Computed values

rhombohedral SbI3 [R-3]
functional: PBE+D3(BJ)
static dielectric constant ε0: 16.1
lab value: static permittivity = 9.1 (at 3.75e8 Hz)